rev-vdW-DF2 gives a substitutional Ta impurity at a lattice site 4.4 Å beneath the (110) surface of Mo a Ta height above the topmost atoms of the clean surface of -4.36 angstrom, a Ta off-centering distance of 0.01 angstrom, a distance between Ta and the closest Mo atom of 2.75 angstrom, a Bader charge on Ta of 0.54 e and a max. host atom displacement of 0.03 angstrom. rev-vdW-DF2 predicts that one tantalum atom incorporated on the rhodium sublattice of RhAl at 0.2 Å below the Al/Rh-terminated (110) face has a Ta height above the topmost atoms of the clean surface of 0.05 angstrom, a Ta off-centering distance of 0.24 angstrom, a distance between Ta and the closest Al atom of 2.73 angstrom, a distance between Ta and the closest Rh atom of 2.81 angstrom, a Bader charge on Ta of 0.22 e and a max. host atom displacement of 0.19 angstrom. rev-vdW-DF2 predicts that Ta-substituted tetragonal MoSi2(110) (one Mo site, 0.1 Å below the Mo/Si-terminated surface) has a Ta height above the topmost atoms of the clean surface of 0.06 angstrom, a Ta off-centering distance of 0.16 angstrom, a distance between Ta and the closest Si atom of 2.64 angstrom, a Bader charge on Ta of 0.72 e and a max. host atom displacement of 0.06 angstrom. rev-vdW-DF2 gives a substitutional Ta impurity at a lattice site 3.6 Å beneath the (100) surface of Cu a Ta height above the topmost atoms of the clean surface of -3.51 angstrom, a Ta off-centering distance of 0.04 angstrom, a distance between Ta and the closest Cu atom of 2.59 angstrom, a Bader charge on Ta of 1.02 e and a max. host atom displacement of 0.16 angstrom. rev-vdW-DF2 gives a single substitutional Ta impurity in the surface plane of Ru(10-10) a Ta height above the topmost atoms of the clean surface of 0.11 angstrom, a Ta off-centering distance of 0.11 angstrom, a distance between Ta and the closest Ru atom of 2.65 angstrom, a Bader charge on Ta of 1.03 e and a max. host atom displacement of 0.08 angstrom.